DFT results

FePd5, (010) film, about 11 Å thick; HSE06; work function Φ 4.8 eV
tetragonal scheelite BiVO4; r2SCAN; lattice constant a 5.121 angstrom; c-axis length 11.62 angstrom; density 7.059 g/cm^3; mean nearest-neighbor separation 1.841 angstrom; shortest interatomic distance 1.723 angstrom [measured: a = 5.147, c = 11.722 Å (tetragonal scheelite type); BiVO4 (pucherite, Pbcn): density = 6.57 g/cm³ (calculated from X-ray cell)]
(100) NaAgN2O4 surface (No. 43), 9.6 Å slab; r2SCAN; electron affinity 3.4 eV
YPd6Zn5, (010) film, about 12 Å thick ({110} on the underlying tetragonal axes), with Ni for the outermost Pd; r2SCAN; work function Φ 4.4 eV